DFT results

* ordered Sn₀.₇₅Ge₀.₂₅Se (Pm), germanium-site indium (InGe), 1 in 4: LDA computed widest gap near the Fermi level 0.445 eV, computed gap between filled and empty levels 0.000 eV
* Heusler Co₂MnSn, cobalt-site arsenic (AsCo), 1 in 16: r²SCAN density of states within about 0.4 eV of the Fermi level 0.356 states/eV per atom, spin polarisation near the Fermi level 14.68 %, net spin moment of the cell 46.04 μB, largest spin moment on one atom 3.619 μB
* N₄Ta₂TiZr (Pmm2), titanium-site lead (PbTi), 1 in 4: HSE06 density of states within about 0.4 eV of the Fermi level 0.263 states/eV per atom
* BeIn2SiN4 (I-42m): r²SCAN+D3(BJ) electron effective mass 0.22 m_e
* Fe₄Ge₂Lu (P4₂/mnm), (100) surface, 3.5 Å film: HSE06 magnetic moment 1.56 μB/atom
* Be4FeRu3Si4 (Imm2): r²SCAN energy of mixing from BeRuSi and BeFeSi in the I4mm structure 18.89 meV/atom
* CGe₈Sn (Cm): PBEsol formation energy 0.24 eV/atom
* Ag₃CuIn₄Te₈ (R3m): PBEsol formation energy -0.17 eV/atom
* CGe₃Si₂ (P3m1), (112̄0) surface, 7.3 Å film: PBEsol surface energy 0.60 J/m2
* GaLaRh (P4/nmm), (100) surface, 6.4 Å film: PET-MAD-S 1.6 (machine-learned potential) surface energy 1.08 J/m2
* BaAuIn2Si (I4mm): rev-vdW-DF2 density of states within about 0.4 eV of the Fermi level 0.367 states/eV per atom
* ordered ZnS₀.₆Se₀.₄ (Imm2), (010) surface, 9.7 Å film: HLE16 ionization potential 7.38 eV